{"compound": "MgY3O", "space_group": "R-3m", "method": "r²SCAN", "density of states within about 0.4 eV of the Fermi energy [states/eV per atom]": 0.612}
{"compound": "Nb3B4", "space_group": "C2/m", "system": "vanadium incorporated on the Nb sublattice (7-fold site), 1 of 15 replaced", "method": "vdW-DF2", "density of states within about 0.4 eV of the Fermi energy [states/eV per atom]": 0.322}
{"compound": "Ba2RuIrGa6", "space_group": "Fm-3m", "system": "Pd incorporated on the Ru sublattice, 1 of 4 replaced", "method": "r²SCAN", "density of states within about 0.4 eV of the Fermi energy [states/eV per atom]": 0.398}
{"compound": "La2Fe2Al2C", "space_group": "C2/m", "method": "r2SCAN+rVV10+SOC", "density of states within about 0.4 eV of the Fermi energy [states/eV per atom]": 0.708}
{"compound": "SrCuIn3", "space_group": "I4mm", "method": "r2SCAN+D3(BJ)-ATM+SOC", "density of states within about 0.4 eV of the Fermi energy [states/eV per atom]": 0.375}
{"compound": "RuPt", "space_group": "P4/nmm", "method": "r²SCAN", "density of states within about 0.4 eV of the Fermi energy [states/eV per atom]": 0.870}
{"compound": "NaReF6", "space_group": "Fm-3m", "system": "Mo incorporated on the Re sublattice, 1 of 4 replaced", "method": "r²SCAN", "remark": "doubtful: the run may have ended in a false, metastable or unconverged electronic or spin state", "density of states within about 0.4 eV of the Fermi energy [states/eV per atom]": 0.492, "electron spin polarization in an energy window around E_F [%]": 99.73, "largest on-site spin moment [Bohr magnetons]": 1.175}
{"compound": "KFeAs", "space_group": "P4/nmm", "system": "Co substituting for Fe, 1 in 8", "method": "r²SCAN", "remark": "doubtful", "density of states within about 0.4 eV of the Fermi energy [states/eV per atom]": 0.667, "electron spin polarization in an energy window around E_F [%]": -2.36, "net μ_spin per cell [Bohr magnetons]": 11.12, "largest on-site spin moment [Bohr magnetons]": 2.191}
{"compound": "Ti3Nb3Ge4", "space_group": "C2", "system": "Al incorporated on the Ge sublattice (site 1 of 3), 1 of 12 replaced", "method": "HSEsol", "density of states within about 0.4 eV of the Fermi energy [states/eV per atom]": 0.309}
{"compound": "TaVGe", "space_group": "P-62m", "system": "Cr incorporated on the vanadium sublattice, 1 of 9 replaced", "method": "GGA-PBEsol", "density of states within about 0.4 eV of the Fermi energy [states/eV per atom]": 0.800, "electron spin polarization in an energy window around E_F [%]": -16.17, "net μ_spin per cell [Bohr magnetons]": 7.603, "largest on-site spin moment [Bohr magnetons]": 1.161}
{"compound": "CaCuSn", "space_group": "P31m", "system": "neutral Ca vacancy, 27-atom cell", "method": "r2SCAN+SOC", "density of states within about 0.4 eV of the Fermi energy [states/eV per atom]": 0.451}
{"compound": "Ti5WZn2", "space_group": "I4/mmm", "system": "Zr incorporated on the Ti sublattice (next to 8 Ti, 2 W and 4 Zn), 1 of 20 replaced", "method": "r2SCAN+SOC", "density of states within about 0.4 eV of the Fermi energy [states/eV per atom]": 1.199}
{"compound": "La2Ir4InGa3", "space_group": "P-4m2", "system": "Tl substituting for In, 1 in 4", "method": "GGA-PBEsol", "density of states within about 0.4 eV of the Fermi energy [states/eV per atom]": 0.485}
{"compound": "Hf2RhNiCu2Al2", "space_group": "P-4m2", "method": "r²SCAN", "density of states within about 0.4 eV of the Fermi energy [states/eV per atom]": 0.487}
{"compound": "Rh3NiAl4", "space_group": "P4/mmm", "system": "Ir incorporated on the Rh sublattice (14-fold site), 1 of 12 replaced", "method": "r²SCAN", "density of states within about 0.4 eV of the Fermi energy [states/eV per atom]": 0.340}
{"compound": "Nb5Se4", "space_group": "I4/m", "system": "Ce incorporated on the Nb sublattice (12-fold site), 1 of 15 replaced", "method": "PBEsol+U+SOC", "density of states within about 0.4 eV of the Fermi energy [states/eV per atom]": 0.669}
{"compound": "TaNbMoMn", "space_group": "P4mm", "system": "Cr incorporated on the Mn sublattice, 1 of 8 replaced", "method": "mBEEF", "density of states within about 0.4 eV of the Fermi energy [states/eV per atom]": 0.659}
{"compound": "Y2Ni3ZnGe4", "space_group": "P-4m2", "system": "In substituting for Zn, 1 in 4", "method": "HISS", "density of states within about 0.4 eV of the Fermi energy [states/eV per atom]": 0.269}
{"compound": "Pt3Au2Cu4", "space_group": "C2/m", "system": "neutral Pt on the Cu site (next to 3 Au, 3 Cu and 6 Pt), 36-atom host supercell", "method": "r²SCAN", "density of states within about 0.4 eV of the Fermi energy [states/eV per atom]": 0.464}
{"compound": "ordered ScSn2.5Ge0.5", "space_group": "Amm2", "method": "DFT-LDA", "density of states within about 0.4 eV of the Fermi energy [states/eV per atom]": 0.462}
{"compound": "Fe7Ir", "space_group": "I4/mmm", "system": "neutral Ir vacancy defect, 32-atom host supercell", "method": "vdW-DF-cx", "density of states within about 0.4 eV of the Fermi energy [states/eV per atom]": 0.944, "electron spin polarization in an energy window around E_F [%]": 2.57, "net μ_spin per cell [Bohr magnetons]": 71.89, "largest on-site spin moment [Bohr magnetons]": 2.610}
{"compound": "4H(a)-TaSe2", "system": "C incorporated on the Se sublattice (site 1 of 4), 1 of 32 replaced", "method": "BEEF-vdW", "remark": "doubtful: the cells may differ in a second way, such as a distortion that only some of them made, so their differences needn't come from the stated change", "density of states within about 0.4 eV of the Fermi energy [states/eV per atom]": 0.581}
{"compound": "Ta3Cr5N4", "space_group": "P4mm", "system": "neutral Ta vacancy defect (site 2 of 3), 48-atom host supercell", "method": "r²SCAN", "remark": "doubtful: the cells may be in different spin or electronic states, so their differences needn't come from the stated change", "density of states within about 0.4 eV of the Fermi energy [states/eV per atom]": 0.322, "electron spin polarization in an energy window around E_F [%]": 44.11, "net μ_spin per cell [Bohr magnetons]": 19.13, "largest on-site spin moment [Bohr magnetons]": 2.557}
{"compound": "MgCu6O8", "space_group": "Fm-3m", "system": "neutral O self-interstitial, 30-atom host supercell", "method": "GGA-PBEsol", "density of states within about 0.4 eV of the Fermi energy [states/eV per atom]": 0.513}
{"compound": "Hf2GeN", "space_group": "P6_3/mmc", "system": "C incorporated on the N sublattice, 1 of 8 replaced", "method": "r²SCAN", "density of states within about 0.4 eV of the Fermi energy [states/eV per atom]": 0.347}
{"compound": "Ba2Ag3GaAl4", "space_group": "C222", "system": "Ca incorporated on the Ba sublattice, 1 of 6 replaced", "method": "GGA-PBEsol", "density of states within about 0.4 eV of the Fermi energy [states/eV per atom]": 0.536}
{"compound": "BaZnGa", "space_group": "P-6m2", "system": "Si incorporated on the Ga sublattice, 1 of 8 replaced", "method": "optB88-vdW", "density of states within about 0.4 eV of the Fermi energy [states/eV per atom]": 0.787}
{"compound": "ordered Zr0.5Ti0.5Se2", "space_group": "P2/m", "system": "C incorporated on the Se sublattice (next to 1 Ti and 2 Zr), 1 of 16 replaced", "method": "DFT-LDA", "density of states within about 0.4 eV of the Fermi energy [states/eV per atom]": 0.326}
{"compound": "Y2Sc4Ge3O2", "space_group": "I4/mmm", "system": "neutral Y vacancy defect, 33-atom host supercell", "method": "r²SCAN", "density of states within about 0.4 eV of the Fermi energy [states/eV per atom]": 0.382}
{"compound": "SrCo3B2", "space_group": "P6/mmm", "method": "HSE", "density of states within about 0.4 eV of the Fermi energy [states/eV per atom]": 0.170}
{"compound": "W3VS4Se4", "space_group": "P3m1", "system": "neutral S vacancy defect (site 2 of 4), 36-atom host supercell", "method": "r²SCAN", "density of states within about 0.4 eV of the Fermi energy [states/eV per atom]": 0.092, "electron spin polarization in an energy window around E_F [%]": 19.61, "net μ_spin per cell [Bohr magnetons]": 4.944, "largest on-site spin moment [Bohr magnetons]": 1.621}
{"compound": "MnPt4CoNi3", "space_group": "Imm2", "method": "GGA-PBEsol", "density of states within about 0.4 eV of the Fermi energy [states/eV per atom]": 1.202, "electron spin polarization in an energy window around E_F [%]": -27.92, "largest on-site spin moment [Bohr magnetons]": 3.209, "E_mix (ref. MnPt4Ni4 and MnPt4Co4, both I4/mmm) [meV atom⁻¹]": 0.117}